Crystal & Symmetry & Case & Theory & Remark & Result \\
\hline
a-Ga-Zn-O (cation ratio Ga:Zn = 1:5) & - & O atom (bonded to 4 Zn; 3.60 Å from the defect) at interstitial H (charge -1; as H on metal; nearest metals Zn at 1.6 Å, Zn at 1.7 Å, Zn at 3.2 Å, Zn at 3.2 Å and Zn at 3.2 Å) & r2SCAN & such values missed their lab check; a learned potential made the glass; usually not the lowest form at this charge & C_Q (e²qQ/h) of ¹⁷O 1.73 MHz; asymmetry parameter of the nuclear quadrupole interaction 0.26 \\
amorphous indium gallium zinc oxide with an atomic ratio of In:Ga:Zn = 3:1:2 & - & O atom (bonded to 4 In; 2.90 Å from the defect) at an O vacancy holding one H (charge +1; as H on metal; the missing O was bonded to 3 In and 1 Zn; nearest metals Zn at 2.0 Å, In at 2.2 Å, In at 2.5 Å, In at 2.5 Å and In at 3.6 Å) & r2SCAN & not checked against measurements; a learned potential made the glass; without the cell's charged background, about 0.2 eV higher per unit of positive charge; with the core hole its sign may differ & initial-state O 1s core-level shift (CLS) from the mean O binding energy in the defect-free film -0.10 eV; initial-state ΔBE(O 1s) vs. the same atom without the defect 0.14 eV \\
clean Si(001)-2×1, with its top layer of Ge & - & reaction As2(g) → As2* (adsorption of a growth species), 2.36 nm² cell & HSE06-D3(BJ)//r2SCAN+rVV10 & not checked against measurements & adsorption energy E(surface + adsorbate) − E(surface) − E(free adsorbate) -3.15 eV \\
amorphous HfO2/amorphous In3GaZn2O8 heterostructure & - & In atom (bonded to 5 O at 2.06 to 2.20 Å; 2.6 Å from the defect's centre; 3.2 Å into the amorphous In3GaZn2O8 from the interface) at N on O's site with added H (charge +3; spin moment 1 μB; 1.8 Å into the amorphous In3GaZn2O8 from the interface) in a stack & PBEsol ΔSCF on HSE06 geometries & atoms' shifts narrowly missed their lab check; one small model of the interface; the mean of any spin-split line; includes a wider rearrangement of the stack; atoms move off their sites; a lower structure may be missing & EB − ⟨EB⟩ for In 3d (average taken inside the amorphous In3GaZn2O8 without the defect) 0.46 eV \\
gas-phase dissociative ionization e⁻ + Ni(EtCp) → Ni + EtCp⁺ + 2 e⁻ & - & - & PBE0-D3(BJ)//ωB97X-D3(BJ) & not checked against measurements; a ground state's spin is unsure & 0 K thermochemical threshold energy 10.38 eV \\
t-phase Hf0.5Zr0.5O2 (space group P42/nmc) with 25 cation% Ce & - & stress-free, one quasi-random Hf12Zr12Ce8O64 cell & LDA & not checked against measurements & ⟨ε∞⟩ 6.07 \\
bare α-Al2O3(0001) & - & C atom (bonded to H, 2 C and Ru; one of 10 alike) of intact adsorbed RuCp2, coverage 0.73 per nm² & PBEsol ΔSCF on r2SCAN+rVV10 geometries & not checked against measurements & core-level C 1s binding-energy shift (relative to C bonded to H, 2 C and Ru in gaseous RuCp2) 0.22 eV \\
L12 Rh3Nb & - & r2SCAN structure & PBEsol & - & ρ₀λ figure of merit in the constant-mean-free-path approximation 9.30 ×10⁻¹⁶ Ω m² \\
the reaction C2H6* → C2H5* + H* on Ru(0001) & - & - & harmonic transition-state theory on rev-vdW-DF2 & this method missed its lab check on barriers & log10 k_fwd (s⁻¹) at 200 °C 7.2; log10 k_fwd (s⁻¹) at 300 °C 8.1; log10 k_fwd (s⁻¹) at 400 °C 8.7; log10 of the reverse rate constant in s⁻¹ at 300 °C, per site at unit coverages 5.8; log10 of the reactive sticking coefficient at 300 °C -3.9 \\
MoAl5 & R-3c, #167 & vacancies created by randomly removing Al atoms, 6.2 per 100 lattice sites, or 8% of the Al sites & LDA on PBEsol geometries & many defects may have changed form on relaxing & electronic density of states at the Fermi energy, N(EF) 0.35 states/(eV atom) \\
H–In pair (neutral atoms, isolated) & - & lowest electronic state found, relative to the separate atoms & scalar-relativistic Hartree-Fock & not checked against measurements & V(r = 0.6 Å) 65.15 eV; V(r = 0.7 Å) 39.54 eV; V(r = 0.8 Å) 24.89 eV; V(r = 0.9 Å) 15.81 eV; V(r = 1 Å) 9.746 eV; V(r = 1.1 Å) 5.601 eV \\
the Si adatom on Pd/Si-terminated Fe2P-type Pd2Si(10-10) & - & ideal cut, lowest-energy termination & RPBE + transition-state theory with r2SCAN vibrations & the same calculation in r2SCAN missed its lab check on pure metals' adatoms; the vibrations may not be converged with the k-points; the crystal distorts easily, so it may depend on the cell; may be far off, as the crystal is nearly unstable & log10 D_defect (cm²/s) at 300 °C, ∥ [001] -8.1; log10(δD_s / cm³ s⁻¹) at 100 °C along [001], stoichiometric crystal -29.9; log10(δD_s / cm³ s⁻¹) at 300 °C along [001], stoichiometric crystal -23.5; log10(δD_s / cm³ s⁻¹) at 400 °C along [001], stoichiometric crystal -21.8 \\